Simulation summary

Crystal & Symmetry & Functional & Result \\
\hline
scandium tin phosphide (Sc2SnP) & No. 166 & r²SCAN & imaginary part of the interband dielectric function at 0.5 eV 25; imaginary part of the interband dielectric function at 0.75 eV 25; imaginary part of the interband dielectric function at 1 eV 26; imaginary part of the interband dielectric function at 1.25 eV 28; imaginary part of the interband dielectric function at 1.5 eV 27; imaginary part of the interband dielectric function at 2 eV 11 \\
lithium thallium osmium bromide (LiTlOsBr6) & No. 163 & r²SCAN+rVV10 shifted to the HSE06 gap & long-wavelength refractive index 2.37; optical dielectric constant 5.60; index of refraction at 589 nm 2.51; birefringence in the long-wavelength limit 0.007; Δn(589 nm) 0.251; direct absorption onset at α = 1 μm⁻¹ 1.52 eV \\
Y8RhPd2 & C2/m & r²SCAN & worst-axis resistivity scaling figure of merit ρ_0 × λ 37.7 ×10⁻¹⁶ Ω m²; spin polarization of the current 10 % \\
Li3AtCl2 & No. 44 & r²SCAN & cell volume per atom 24.9 Å³/atom \\
barium copper selenide (BaCu2Se3) & No. 11 & r²SCAN & E_f -0.89 eV atom⁻¹ \\
Fe2RhCu intermetallic & No. 65 & r²SCAN & worst-axis resistivity scaling figure of merit ρ_0 × λ 10.1 ×10⁻¹⁶ Ω m²; spin polarization of the current 40 % \\
cesium cadmium bromide (Cs2Cd3Br8) & No. 12 & r²SCAN+rVV10 & hull distance 57 meV atom⁻¹; cohesive energy per atom 2.68 eV atom⁻¹; theoretical density 4.31 g/cm³ \\
PbGaBrCl2 & No. 11 & r²SCAN+rVV10 shifted to the HSE06 gap & refractive index at 589 nm for light polarized along b 2.13; refractive index n at 39° from [100] (λ = 589 nm) 2.14; n(589 nm) at 25° from c 2.17 \\